- single oxygen vacancy with an added SH unit near the amorphous HfO2/amorphous In2O3 heterointerface, within non-crystalline In2O3, 0.6 Å from interface no. 1: TASK (remark: one site in one model; the glass itself may hold the carrier; the passivant doesn't stay bonded at the defect; includes a wider rearrangement of the stack; its depth differs with its charge; the same calculation in HSE06 missed its lab check) (+6/+5) charge transition level above the VBM of amorphous In2O3 0.83 eV, (+5/+3) charge transition level above the VBM of amorphous In2O3 0.66 eV